| Crystal | Symmetry | System | Method | Remark | Result |
|---|---|---|---|---|---|
| (2×1)-reconstructed Ge(100) surface with one Ge–OH and one Ge–H per dimer, all Ge–OH on the same side of the row | - | surface O atom (bonded to Ge, and to Al of the adsorbate; 0.1 Å above the adsorbate-free surface's top heavy atom) beside the adsorbed product of the step O-H* + AlCl3 → O-AlCl2* + HCl, surface coverage 0.78 nm⁻² | r²SCAN on r²SCAN+rVV10 geometries | the product may have lower forms | O Bader charge (ground state) -1.41 e; final-state partial charge on O from Bader analysis, including the charge of the core hole -0.83 e |
| F-terminated monoclinic HfO2(001) (7.6 bridging F/nm²) | - | surface O atom (bonded to H and 2 Hf; 0.1 Å below the adsorbate-free surface's top heavy atom) beside reacted HBr (split into Br (on Hf) and H (on O)), surface coverage 0.95 nm⁻² | r²SCAN on r²SCAN+rVV10 geometries | one of several forms of this termination; the surface is metastable, as it has a lower form; other products may be lower | O Bader charge (ground state) -1.33 e; final-state partial charge on O from Bader analysis, including the charge of the core hole -1.00 e |
| A-lanthana | - | Al atom occupying a La lattice site neighboring a Zr atom occupying a La lattice site, in the q = -1 charge state | r2SCAN meta-GGA | - | q_Bader(O) for one atom 1.3 Å from the defect center -1.51 e; q_Bader(O) for one atom 1.4 Å from the defect center -1.53 e; average Bader charge of 2 O atoms 2.7 Å from the defect center -1.38 e; average Bader charge of 2 O atoms 2.9 Å from the defect center -1.53 e; average Bader charge of 2 La atoms 3.3 Å from the defect center 2.00 e; average Bader charge of 2 La atoms 3.4 Å from the defect center 2.09 e |
| pristine (010) facet of β-phase Ga2O3 | - | surface O atom (bonded to N of the adsorbate; 2.0 Å above the adsorbate-free surface's top heavy atom) beside reacted NF3 (split into NO (with O from the slab, with no bond to the surface) and 3 × F (on Ga)), surface coverage 0.73 nm⁻² | r²SCAN on r²SCAN+rVV10 geometries | the surface is metastable, as it has a lower form; other products may be lower; less sure, as electrons probably drifted into a level that the hole pulls down | final-state partial charge on O from Bader analysis, including the charge of the core hole -0.43 e |
| ordered Hf0.5Zr0.5O2 | Pc | Ga atom occupying a Hf lattice site neighboring a Sr atom occupying a Hf lattice site, -3 charge state, polar o-phase, Hf and Zr ordered on alternate (001) planes | r2SCAN meta-GGA | - | q_Bader(O) for one atom 1.2 Å from the defect center -1.31 e; q_Bader(O) for one atom 1.9 Å from the defect center -1.34 e; q_Bader(O) for one atom 2.3 Å from the defect center -1.33 e; q_Bader(O) for one atom 2.7 Å from the defect center -1.34 e; q_Bader(O) for one atom 2.8 Å from the defect center -1.31 e; q_Bader(O) for one atom 2.9 Å from the defect center -1.34 e |
| α-cristobalite SiO2(101) with 4.9 single silanols per nm² | - | O atom (in C3H9O4Si; bonded to O and Si) of the adsorbed product of the step O-SiHMe(OEt)* + O3 → O-SiH(OEt)(OOOMe)* (earlier: SiHMe(OEt)2 binds at O-H and loses OEt as EtOH), coverage 0.61 per nm² | r²SCAN on r²SCAN+rVV10 geometries | the product may have lower forms; less sure, as electrons probably drifted into a level that the hole pulls down | final-state partial charge on O from Bader analysis, including the charge of the core hole -0.49 e; gain in QTAIM electron population of the adsorbate due to the core hole (exaggerates the charge transfer) 0.08 |
| α-Al2O3 (0001) (hydroxylated, bridging OH: 15.3 nm⁻²) | - | surface O atom (bonded to H and 2 Al, and to Mg of the adsorbate; donating 2 H bonds to O; level with the adsorbate-free surface's top heavy atom; one of 3 alike) beside intact adsorbed MgCp2, surface coverage 0.73 nm⁻² | r²SCAN on r²SCAN+rVV10 geometries | partly dissociated, with a bond stretched by over 18% | O Bader charge (ground state) -1.55 e; final-state partial charge on O from Bader analysis, including the charge of the core hole -0.95 e |
| monoclinic ZrO2(001) hydroxylated to 7.5 bridged OH groups/nm² | - | O atom (in C2H3O2; bonded to C; accepting 2 H bonds from O) of reacted acetic acid (split into C2H3O2 (on Zr) and H (on O)), surface coverage 0.93 nm⁻² | r²SCAN on r²SCAN+rVV10 geometries | other products may be lower | O Bader charge (ground state) -1.24 e; final-state partial charge on O from Bader analysis, including the charge of the core hole -0.71 e; gain in QTAIM electron population of the adsorbate due to the core hole (exaggerates the charge transfer) 0.18 |